Computed values

formula, space group, case, theory, CBM effective mass [m₀], lab value
TiZr2HfO8, "Pm, monoclinic", uniaxially strained by -0.5% along [001], DFT-PBEsol, 1.15, -
LaNaCs2Cl6, "P4/mmm, tetragonal", pressurized to 8 GPa, DFT-PBEsol, 1.01, -
α-Si3N4, -, +1% biaxial strain parallel to (0001), DFT-PBEsol, 0.71, "Si3N4 (amorphous): electron mass = 0.5 m_e (film, approximate value)"
Al2BiYO6, "I-42m, tetragonal", -, DFT-r2SCAN, 0.31, -